Computed values

Formula & Space group & Functional & Resistivity times mean free path along worst axis [×10⁻¹⁶ Ω m²] \\
\hline
SrRhPdSi2 & I-4m2 & r²SCAN & 17.3 \\
SrCa2Pd2Pt7 & No. 166 & r²SCAN & 58.1 \\